{"formula": "two-dimensional SnSe monolayer with the SnS-type lattice", "case": "at -2% strain along the armchair axis with the other axis held, relaxed from a polar start", "xc": "r²SCAN+rVV10", "remark": "not checked against measurements", "valence band maximum relative to the vacuum above (at 0.78 of the way from Γ to X) [eV]": -4.549, "conduction-band minimum (CBM) located 0.80 of the way from Γ to Y, measured from the upper-surface vacuum level [eV]": -3.221}
{"formula": "two-dimensional SnTe monolayer with the SnS-type lattice", "case": "at -2% strain along the armchair axis with the other axis held, relaxed from a polar start", "xc": "r²SCAN+rVV10", "remark": "not checked against measurements", "valence band maximum relative to the vacuum above (at 0.80 of the way from Γ to X) [eV]": -4.110, "conduction band minimum relative to the vacuum above (at 0.83 of the way from Γ to X) [eV]": -3.288}
{"formula": "180°-twisted heterobilayer of SnS₂ atop ZrS₂ with the stacking sequence AbC BaC", "case": "sites lettered from the bottom, anions in capitals, strained to a common lattice", "xc": "rev-vdW-DF2 with spin-orbit coupling", "remark": "not checked against measurements", "valence-band maximum (VBM) at Γ vs. vacuum above the slab [eV]": -6.617, "layer-resolved VBM weight (layer 1, numbered bottom to top) [%]": 99, "layer-resolved VBM weight (layer 2, numbered bottom to top) [%]": 1, "E_C(M) − E_vac,top [eV]": -5.613, "CBM weight on layer 1 from the bottom [%]": 71, "CBM weight on layer 2 from the bottom [%]": 29}
{"formula": "AbA CbC configuration of the heterobilayer formed by H-MoSTe (bottom-up atomic sequence Te/Mo/S) over MoSe₂", "case": "sites lettered from the bottom, anions in capitals, strained to a common lattice", "xc": "r²SCAN+rVV10", "remark": "not checked against measurements", "valence-band maximum (VBM) at Γ vs. vacuum above the slab [eV]": -6.131, "layer-resolved VBM weight (layer 1, numbered bottom to top) [%]": 1, "layer-resolved VBM weight (layer 2, numbered bottom to top) [%]": 99, "vacuum-aligned CBM at K (top-side vacuum reference) [eV]": -5.490, "CBM weight on layer 1 from the bottom [%]": 100, "CBM weight on layer 2 from the bottom [%]": 0.00}
{"formula": "5-layer stack of MoS2 in AbA BcB CbC BcB CbC stacking", "case": "sites lettered from the bottom, anions in capitals", "xc": "HSE06 on r²SCAN+rVV10 geometries", "remark": "not checked against measurements", "valence-band maximum (VBM) at Γ vs. vacuum above the slab [eV]": -5.773, "layer-resolved VBM weight (layer 1, numbered bottom to top) [%]": 6, "layer-resolved VBM weight (layer 2, numbered bottom to top) [%]": 27, "layer-resolved VBM weight (layer 3, numbered bottom to top) [%]": 38, "layer-resolved VBM weight (layer 4, numbered bottom to top) [%]": 25, "layer-resolved VBM weight (layer 5, numbered bottom to top) [%]": 5}
{"formula": "two-dimensional NbOBr₂ monolayer with the NbOI₂-type lattice", "case": "at +4% biaxial strain, relaxed from a polar start", "xc": "PBEsol with spin-orbit coupling", "remark": "not checked against measurements", "valence band maximum relative to the vacuum above (at X) [eV]": -5.517, "vacuum-aligned CBM at Y (top-side vacuum reference) [eV]": -4.513}
{"formula": "5-layer stack of BN in Ab Bc Ca Bc Ab stacking", "case": "sites lettered from the bottom, anions in capitals", "xc": "optB86b-vdW", "remark": "not checked against measurements", "VBM energy with the top-side vacuum level set to zero [eV]": -6.008, "CBM vs. vacuum (top surface) [eV]": -1.889}
{"formula": "2L-WSe₂ on 1L-MoSe₂ (AbA BaB AbA stacking)", "case": "sites lettered from the bottom, anions in capitals, strained to a common lattice", "xc": "optB86b-vdW", "remark": "not checked against measurements", "VBM energy with the top-side vacuum level set to zero [eV]": -5.119, "CBM vs. vacuum (top surface) [eV]": -4.039}
{"formula": "Janus WSSe (S-W-Se from bottom to top) on monolayer MoSe₂ with AbA BaB stacking", "case": "sites lettered from the bottom, anions in capitals, strained to a common lattice", "xc": "HSE06 on r²SCAN+rVV10 geometries", "remark": "not checked against measurements", "valence-band maximum (VBM) at Γ vs. vacuum above the slab [eV]": -4.933, "layer-resolved VBM weight (layer 1, numbered bottom to top) [%]": 50, "layer-resolved VBM weight (layer 2, numbered bottom to top) [%]": 50, "vacuum-aligned CBM at K (top-side vacuum reference) [eV]": -3.443, "CBM weight on layer 1 from the bottom [%]": 0.00, "CBM weight on layer 2 from the bottom [%]": 100}
{"formula": "4L WS₂ (AbA BaB AcA CaC)", "case": "sites lettered from the bottom, anions in capitals", "xc": "r²SCAN+rVV10", "remark": "not checked against measurements", "valence-band maximum (VBM) at Γ vs. vacuum above the slab [eV]": -5.377, "layer-resolved VBM weight (layer 1, numbered bottom to top) [%]": 7, "layer-resolved VBM weight (layer 2, numbered bottom to top) [%]": 34, "layer-resolved VBM weight (layer 3, numbered bottom to top) [%]": 46, "layer-resolved VBM weight (layer 4, numbered bottom to top) [%]": 14, "conduction-band minimum (CBM) located 0.53 of the way from Γ to K, measured from the upper-surface vacuum level [eV]": -4.093}
{"formula": "bilayer of WSSe (S-W-Se from the bottom) on MoSSe (S-Mo-Se from the bottom) in AbA BaB stacking", "case": "sites lettered from the bottom, anions in capitals, strained to a common lattice", "xc": "HSE06 on r²SCAN+rVV10 geometries", "remark": "not checked against measurements", "valence-band maximum (VBM) at Γ vs. vacuum above the slab [eV]": -4.838, "layer-resolved VBM weight (layer 1, numbered bottom to top) [%]": 77, "layer-resolved VBM weight (layer 2, numbered bottom to top) [%]": 23, "vacuum-aligned CBM at K (top-side vacuum reference) [eV]": -3.258, "CBM weight on layer 1 from the bottom [%]": 0.00, "CBM weight on layer 2 from the bottom [%]": 100}
{"formula": "single-layer Ga₂S₃ with an α-In₂Se₃-type structure", "case": "at +2% biaxial strain, relaxed from a polar start, fourfold metal below and sixfold above", "xc": "LDA", "remark": "not checked against measurements", "VBM energy with the top-side vacuum level set to zero [eV]": -7.058, "CBM vs. vacuum (top surface) [eV]": -5.493}